Computed values

Formula  Symmetry  Theory  Result
BaBiSb  P21/m  r²SCAN+rVV10  Ba 5d partial density of states at the Fermi level per eV per Ba atom 0.065; Bi 6s partial density of states at the Fermi level per eV per Bi atom 0.008; Bi 6p partial density of states at the Fermi level per eV per Bi atom 0.069; Sb 5s partial density of states at the Fermi level per eV per Sb atom 0.016; Sb 5p partial density of states at the Fermi level per eV per Sb atom 0.18
Mg4PdAg2In  R-3m  r2SCAN  spectral reflectance R(λ) at 450 nm 79 %; spectral reflectance R(λ) at 550 nm 82 %; spectral reflectance R(λ) at 633 nm 80 %; spectral reflectance R(λ) at 650 nm 79 %
PrNi5  P6/mmm  r2SCAN  resistivity–mean free path product along the worst axis 13.1 ×10⁻¹⁶ Ω m²; transport spin polarization 6 %
Y3Mg2TiS8  R-3m  HSE06  largest sphere-integrated Ti moment magnitude 0.83 μ_B
Ni3Bi4  C2/m  r2SCAN  spectral reflectance R(λ) at 450 nm 57 %; spectral reflectance R(λ) at 550 nm 60 %; spectral reflectance R(λ) at 633 nm 64 %; spectral reflectance R(λ) at 650 nm 65 %
Nb4VO12  P1  r²SCAN+U  electron DOS effective mass 3.6 m_0; conduction band effective density of states Nc at room temperature 1.7e+20 cm^-3; ΔE to next CB (same spin) 0.20 eV; separation between the spin-up and spin-down conduction band minima 0.37 eV; hole effective mass 16 m_0; hole DOS effective mass 10 m_0
ordered Y3SbTe1.5S0.5  C2/m  r²SCAN+rVV10  elastic modulus c46 -11.3 GPa
BaCaAmSbO6  C2/c  r2SCAN  magnitude of ms(Am) with SOC 5.10 μ_B; total spin magnetization with SOC 5.82 μB per formula unit